Task: estimate the DFT (PBE) result for Mg6SSe2Te3 (space group Cm, #8).
Answer: hole mass (harmonic mean over directions) 0.585 m_e

Task: estimate the DFT (PBE) result for CdPbSe5Sn2Zn (space group Cm, #8) (remark: doubtful: the gap is so narrow that the bands may be inverted).
Answer: hole mass (harmonic mean over directions) 0.329 m_e

Task: estimate the DFT (PBEsol) result for Mg4ZnCd3Te8 (space group R3m).
Answer: hole mass (harmonic mean over directions) 0.256 m_e, shear modulus (Hill average) 13.57 GPa, Young's modulus (Hill average) 36.50 GPa, elastic constant C11 61.56 GPa, elastic constant C12 30.51 GPa and elastic constant C13 26.54 GPa

Task: estimate the AM05 result for K2NaNb3O9 (space group P3m1, #156) (remark: doubtful).
Answer: hole mass (harmonic mean over directions) 1.607 m_e

Task: estimate the DFT (PBEsol) result for Br2ClCs2I3Pb2 (space group Fmmm, #69).
Answer: hole mass (harmonic mean over directions) 0.133 m_e

Task: estimate the PBE+D3 result for a two-dimensional (2D) nanosheet of GaInSSe (space group P3m1, #156) (thickness of 2 layers).
Answer: hole mass (harmonic mean over directions) 0.392 m_e

Q: What does DFT (PBEsol) give for Nb2O8ScY (space group P2, #3)?
A: The hole mass (harmonic mean over directions) is 1.918 m_e.

Task: estimate the DFT (LDA) result for AlAs3GaIn (space group Imm2, #44).
Answer: hole mass (harmonic mean over directions) 0.065 m_e

Task: estimate the DFT (PBEsol) result for a sheet of GaSe.
Answer: hole mass (harmonic mean over directions) 3.090 m_e

Q: What does PBE+D3(BJ) give for In2SeS (space group P-3m1)?
A: The hole mass (harmonic mean over directions) is 0.189 m_e.

Task: estimate the DFT (PBE) result for Zn4SnSiGe2N8 (space group P1).
Answer: hole mass (harmonic mean over directions) 0.496 m_e and energy of mixing from Zn2SnGeN4 and Zn2SiGeN4 in the Pc structure 0.331 meV/atom

Q: What does DFT (PBE) give for ilmenite NaO3Sb (space group R-3, #148) (remark: doubtful)?
A: The hole mass (harmonic mean over directions) is 4.478 m_e.

Q: What does vdW-DF-cx give for ordered AlP0.6As0.4 (space group Imm2, #44)?
A: The hole mass (harmonic mean over directions) is 0.303 m_e.

Task: estimate the DFT (r2SCAN) result for ordered Sc0.6Al0.4N (space group C2/m, #12).
Answer: hole mass (harmonic mean over directions) 0.439 m_e

Q: What does PBE+D3(BJ) give for a sheet of Bi2Te3 (space group R-3m) (2 layers)?
A: The hole mass (harmonic mean over directions) is 0.273 m_e.

Q: What does r2SCAN+D3(BJ) give for Mo3Se5Te (space group Cm)?
A: The hole mass (harmonic mean over directions) is 0.987 m_e.